Computed values

HISS run on O-site vacancy in an amorphous InGaZnO4 model cooled at 3 K/ps, 168-atom model no. 8 (remark: a learned potential made the glass; not checked against measurements; corrected for the glass's own relaxation) finished: (+2/0) charge transition level below the conduction band minimum, between the most stable site of each charge state = 0.08 eV